tetragonal Hf<sub>2</sub>Si (No. 140), Si-rich by 0.2 at.%
functional: r2SCAN + transition-state theory with r2SCAN vibrations
remark: this method missed its lab check on diffusion in compounds; a lower path may exist
local Arrhenius slope −k<sub>B</sub> ∂ln D/∂(1/T) at 300 °C for net-transport, non-tracer D of Hf along c: 4.32 eV
log₁₀ of the c-axis Hf diffusivity for net mass transport (not the tracer diffusivity) in cm²/s at 100 °C: -62.5
log₁₀ of the c-axis Hf diffusivity for net mass transport (not the tracer diffusivity) in cm²/s at 300 °C: -42.2
log₁₀ of the c-axis Hf diffusivity for net mass transport (not the tracer diffusivity) in cm²/s at 400 °C: -36.5
pre-exponential factor of the net-transport (non-tracer) diffusion coefficient of Hf along the c axis: 7e-05 cm²/s
c-axis diffusion activation volume of Hf for net transport, not tracer diffusion: 0.99 atomic volumes

orthorhombic HfSi (No. 62), stoichiometric compound
functional: PBEsol + transition-state theory with r2SCAN vibrations
remark: the same calculation in r2SCAN missed its lab check on diffusion in compounds; a lower path may exist
diffusion activation energy Q of Hf along [100] for net transport, not tracer diffusion, at 300 °C: 6.17 eV
log10 of the mass-transport (non-tracer) diffusion coefficient of Hf along the a axis in cm²/s at 100 °C: -83.1
log10 of the mass-transport (non-tracer) diffusion coefficient of Hf along the a axis in cm²/s at 300 °C: -54.0
log10 of the mass-transport (non-tracer) diffusion coefficient of Hf along the a axis in cm²/s at 400 °C: -45.9

HfAl (Cmcm), 0.2 at.% excess Al
functional: PBEsol + transition-state theory with r2SCAN vibrations
remark: the same calculation in r2SCAN missed its lab check on diffusion in compounds; a lower path may exist
diffusion activation energy Q of Hf along [100] for net transport, not tracer diffusion, at 300 °C: 3.92 eV
log10 of the mass-transport (non-tracer) diffusion coefficient of Hf along the a axis in cm²/s at 100 °C: -55.6
log10 of the mass-transport (non-tracer) diffusion coefficient of Hf along the a axis in cm²/s at 300 °C: -37.4
log10 of the mass-transport (non-tracer) diffusion coefficient of Hf along the a axis in cm²/s at 400 °C: -32.2

orthorhombic HfSi<sub>2</sub> (No. 63), Si-rich by 0.2 at.%
functional: RPBE + transition-state theory with r2SCAN vibrations
remark: the same calculation in r2SCAN missed its lab check on diffusion in compounds; a lower path may exist
-d ln D/d(1/k<sub>BT</sub>) at 300 °C, D being the net-transport (not tracer) diffusivity of Hf along b: 5.88 eV
log10 D_Hf (cm²/s) at 100 °C, ∥ b, net transport, not tracer: -79.0
log10 D_Hf (cm²/s) at 300 °C, ∥ b, net transport, not tracer: -51.3
log10 D_Hf (cm²/s) at 400 °C, ∥ b, net transport, not tracer: -43.6